Simulation summary

| crystal | space group | system | method | remark | result |
|---|---|---|---|---|---|
| Al cluster of 5 atoms on the Si(111) surface, each top Si site bearing a single CH₃ | - | most stable configuration found, no reaction with the surface | PBEsol | the same calculation in r2SCAN+rVV10 missed its lab check | binding energy per atom against isolated adatoms (positive if bound) 1.75 eV; energy to detach one atom as an isolated adatom 2.59 eV; energy per atom relative to the bulk metal 1.80 eV; binding energy per atom against free atoms (positive if bound) 2.01 eV; energy to split into adsorbed clusters of 3 and 2 atoms 3.34 eV |
| rutile-based superlattice of TiO₂ and HfO₂ layered parallel to the (100) plane | - | 3 and 1 cation planes in turn, stress-free, space group P2, the ideal rutile cell's axes, single domain at 0 K and fixed strain | r2SCAN+rVV10 with PBEsol's Born charges and ε∞ | this method missed its lab check; the cell is polar, so this may be a frozen ferroelectric's response; undoped rutile TiO2 comes out much too soft | lowest principal static permittivity 64.4; middle principal static permittivity 81.7; highest principal static permittivity 121 |
| gas-phase ion-pair formation e⁻ + HfCl2(NMe2)2 → HfCl2(NMe2)⁺ + NMe2⁻ + e⁻ | - | - | B2GP-PLYP-D3(BJ)//ωB97X-D3(BJ) | not checked against measurements | thermochemical threshold energy at 0 K 10.55 eV |
| wurtzite GaN with Lu on 4.17% of the cation sites | - | stress-free, one quasi-random Ga46Lu2N48 cell, uniform polarization reversal through the layered hexagonal structure | PBEsol | not checked against measurements | switching barrier 432.1 meV per formula unit; energy of the reversed state relative to the start, with the dopants left in place 0.0 meV per formula unit; spontaneous polarization (half the charge switched along c) 131.4 μC/cm² |
| amorphous In-Ga-Zn oxide (In:Ga:Zn = 2:1:2) | - | Zn atom (bonded to 5 O; 2.63 Å from the defect) at interstitial H (charge -1; as a hydroxyl; nearest metals Zn at 2.5 Å, In at 2.6 Å, Ga at 2.6 Å, Zn at 2.6 Å and Zn at 2.7 Å) | r2SCAN | not checked against measurements; a learned potential made the glass; it may ionize in a larger cell; metals trap two of the electrons, and in HSE06 such forms are almost never as stable as charge +1; without the cell's charged background, about 0.2 eV higher per unit of positive charge; with the core hole its sign may differ | initial-state Zn 1s binding-energy shift (relative to its element's mean in the defect-free film) 0.02 eV; initial-state Zn 1s binding-energy shift (relative to the same atom without the defect) 0.16 eV |
| Si incorporated interstitially just under the mixed Al–Sc termination of Al₃Sc(111) | - | 1.1 Si nm⁻², minimum-energy subsurface site no deeper than 2.15 Å | BEEF-vdW on rescaled rev-vdW-DF2 geometries | the same calculation in rev-vdW-DF2 missed its lab check on pure metals; metastable, as a structure with a displaced host atom lies lower | absorption energy (Si taken from solid Si, negative if exothermic) 0.63 eV; energy relative to Si on the surface 0.93 eV |
| bare Ag(111) surface | - | ordered monolayer of the carboxylic acid C19H38O2 (R-COOH → RCOO* + ½ H2, R = octadecyl), 5.56 molecules/nm², 2 per cell | BEEF-vdW on rev-vdW-DF2 geometries | not checked against measurements | reaction energy per molecule (from the uncoated surface and the gas, negative if favourable) -0.88 eV; work function of the uncoated surface 4.65 eV |
| splitting of chemisorbed CH₃C(O)CHC(CH₂)O into adsorbed CH₃C(O)CHC(CH)O and a hydrogen adatom on Si-terminated CoSi₂(111) | - | - | RPBE//rev-vdW-DF2 | the surface itself rearranges | activation barrier from the adsorbed reactant 0.89 eV |
| NH₃ on CH₂CHCHCH₂-precovered Ru(0001) (2.0 CH₂CHCHCH₂/nm²) | - | supercell area of 1.02 nm² | rev-vdW-DF2 | this method missed its lab check on clean surfaces | adsorption energy (negative if bound) -0.78 eV; change in adsorption energy from the clean surface (positive if weaker) 0.41 eV |
| Nb4N3 | I4/mmm | Al migration by the vacancy mechanism, on Nb's site, paired with a vacancy of Nb | r2SCAN | - | Bader charge of Al (in the lowest state) 2.12 e; magnetic moment of Al (in the lowest state) 0.0 μB; relaxation volume (in the lowest state) -6.7 Å³; shortest Al-N distance (in the lowest state) 2.06 Å |
| (101̄0) surface of wurtzite ZnO with 1.5 HBr per nm² adsorbed on the bare surface | - | removal of one surface atom as ZnBr2(g), 1.34 nm² supercell | rev-vdW-DF2//r2SCAN+rVV10 | not checked against measurements; an upper bound | removal energy (at the easiest site found, with any ligands taken from the surface) 3.91 eV |
| gas-phase ion-pair formation e⁻ + ScCl2(OiPr) → ScCl2⁻ + OiPr⁺ (rearranged) + e⁻ | - | - | r2SCAN-D4//ωB97X-D3(BJ) | not checked against measurements | thermochemical threshold energy at 0 K 9.32 eV |